Calculated properties

formula	symmetry	functional	result	experiment
Ni	R-3m	EAM (force field)	G_VRH 77.02 GPa; Hill Young's modulus EH 199.7 GPa; elastic stiffness constant C11 303.1 GPa; elastic stiffness constant C12 136.2 GPa; elastic stiffness constant C13 82.94 GPa; elastic stiffness constant C33 272.5 GPa	Ni (Fm-3m): shear modulus = 76 GPa (typical value), Young's modulus = 199.5 GPa (293 K, unmagnetised, soft)
Ga4AlN3As2	Cm	PET-OMAD-S (machine-learned potential)	G_VRH 60.83 GPa; Hill Young's modulus EH 155.4 GPa; VRH Poisson's ratio 0.278; calculated Vickers hardness (empirical relation) 9.186 GPa; polycrystalline longitudinal sound velocity 5.971 km s⁻¹; polycrystalline shear wave velocity 3.313 km s⁻¹	-